Crystal  System  Theory  Remark  Nearest-neighbour I_ads–Mo_surf distance [Å]  Carbon–hydrogen bond length in the adsorbate [Å]  C-C bond length of the adsorbed species [Å]  Carbon–iodine bond length in the adsorbate [Å]
CH3CH2I adsorbed on ethylbenzene-precovered Mo(110) (1.7 PhEt/nm²)  1.75 nm² cell, PhEt: ethylbenzene  rev-vdW-DF2  the search may have missed a lower arrangement of the layer  2.80  1.10  1.50  2.34